With WC, we obtain for CaAgZn (space group No. 12) (+1.5% biaxial strain in the (001) plane) a DOS within ~0.2 eV of E_F of 0.549 states/eV per atom, a ΔE vs. the undeformed cell of 3.539 meV per atom and an average in-plane stress (σ_xx + σ_yy)/2 (tensile > 0) of 1.693 GPa.
Calculations on MgIn2SbP (space group No. 186) with PBE+D3 yield a DOS within ~0.2 eV of E_F of 0.217 states/eV per atom.
With WC, we obtain for IrCoAl2 (space group P4/mmm) a DOS within ~0.2 eV of E_F of 0.310 states/eV per atom, a ⟨v_F⟩ of 3.961 10⁵ m/s, a spin polarization near E_F of 19.08 % and a largest atomic spin magnetic moment of 0.265 Bohr magnetons.
With r²SCAN, we obtain for rutile-type WO2 a DOS within ~0.2 eV of E_F of 0.297 states/eV per atom, a Voigt–Reuss–Hill shear modulus of 160.0 GPa, an aggregate Young's modulus Y (VRH) of 410.6 GPa, a C11 of 463.6 GPa, a C12 of 347.5 GPa and a C13 of 173.8 GPa.